Computed values

DFT-r2SCAN run on rhombohedral Zr5Sc3N8 in R-3m finished: elongation of the Wulff shape = 1, flatness of the equilibrium crystal shape = 1, Wulff area fraction of the main facet family = 100 %, ⟨γ⟩_Wulff = 1.52 J m⁻², E_form (5 nm NP) = -1.894 eV/atom
DFT-r2SCAN run on orthorhombic CoFeV2Zr2 in Amm2 finished: elongation of the Wulff shape = 1.02, flatness of the equilibrium crystal shape = 1.05, ⟨γ⟩_Wulff = 2.203 J m⁻², E_form (5 nm NP) = 0.158 eV/atom, ECS sphericity = 0.96
r2SCAN+rVV10 run on In5SnSb3Te in P1 finished: elongation of the Wulff shape = 1.06, flatness of the equilibrium crystal shape = 1.02, ⟨γ⟩_Wulff = 0.56 J m⁻², E_form (5 nm NP) = -0.041 eV/atom, ECS sphericity = 0.941
DFT-r2SCAN run on hexagonal Mn2Nb in P6_3/mmc finished: elongation of the Wulff shape = 1.12, flatness of the equilibrium crystal shape = 1, Wulff area fraction of the main facet family = 39.8 %, ⟨γ⟩_Wulff = 2.31 J m⁻², E_form (5 nm NP) = 0.206 eV/atom, ECS sphericity = 0.97